CaGeO3 perovskite (Pnma) by r²SCAN -> cohesive energy 5.37 eV/atom